Calculated properties

Crystal  Case  Method  Remark  Bader charge of N (ground state) [e]  Bader charge of N (with the core hole, counting its charge) [e]
β-Si3N4 (0001) facet functionalized with NH2 at 6.0/nm² and NH at 6.0/nm²  surface N atom (bonded to 2 H and Si, and to Hf of the adsorbate; 0.2 Å above the adsorbate-free surface's top heavy atom) beside the adsorbed product of the step N-H* + Hf(NEt2)4 → N-Hf(NEt2)3* + HNEt2, surface coverage 0.67 nm⁻²  r2SCAN on r2SCAN+rVV10 geometries  the product may have lower forms  -1.62  -1.46